Calculated properties

rutile TiO2, (111) film at +1% biaxial strain, space group C2/c, the ideal rutile cell's axes a ≤ b / DFT-LDA (remark: not checked against measurements; its symmetry isn't settled) / unit-cell dimension a: 4.584 Å / lattice constant b: 4.584 Å / c lattice parameter: 2.916 Å / volume per formula unit: 30.64 Å^3 / maximum deviation of the cell angles from 90°: 0.7 °